Calculated properties

| crystal | space group | system | method | energy of formation [eV/atom] |
|---|---|---|---|---|
| In3SbTe | I41md | NM calculation | r²SCAN+rVV10 | -0.2 |